compound; symmetry; case; functional; result
tetragonal Ag2SbSc; P4/mmm; Ag_{Sc}^{×}, 32-atom cell, from the pure elements; PET-MAD-S 1.6 (machine-learned potential); E_f 2.41 eV
rhombohedral Cu2NiPd (11-20); R-3m; 7.8 Å film; HSEsol; magnetic moment 0.20 μB per atom